Formula & Space group & System & Functional & Remark & Migration barrier for interstitial H in all three directions [eV] \\
\hline
SrIn$_{2}$O$_{4}$ & Pnma & - & r2SCAN (on a learned potential's structures, which DFT didn't relax again where its forces were small, with any size correction from that potential's own relaxations) & - & 1.056 \\
CaWO4 & I41/a & - & r2SCAN (on a learned potential's structures, which DFT didn't relax again where its forces were small, with any size correction from that potential's own relaxations) & - & 0.531 \\
MgGaAlO$_{4}$ & Imma & ion: H, by: interstitial, directions: 3 & r2SCAN (on a learned potential's structures, which DFT didn't relax again where its forces were small, with any size correction from that potential's own relaxations) & - & 0.495 \\
ordered Ga$_{1.75}$Al$_{0.25}$O$_{3}$ & P$\bar{1}$ & - & r2SCAN (on a learned potential's structures, which DFT didn't relax again where its forces were small, with any size correction from that potential's own relaxations) & - & 1.213 \\
CaTiMo(PO$_{4}$)$_{3}$ & R3c & - & r2SCAN+U (on a learned potential's structures, which DFT didn't relax again where its forces were small, with any size correction from that potential's own relaxations) & here with no correction for the supercell's size & 1.619 \\
CaScTi(PO$_{4}$)$_{3}$ & R3c & - & r2SCAN+U (on a learned potential's structures, which DFT didn't relax again where its forces were small, with any size correction from that potential's own relaxations) & - & 0.917 \\
ZnCrO$_{4}$ & Cmcm & - & r2SCAN (on a learned potential's structures, which DFT didn't relax again where its forces were small, with any size correction from that potential's own relaxations) & here with no correction for the supercell's size & 0.851 \\
maleevite (BaSi$_{2}$B$_{2}$O$_{8}$) & - & - & r2SCAN (on a learned potential's structures, which DFT didn't relax again where its forces were small, with any size correction from that potential's own relaxations) & - & 1.083 \\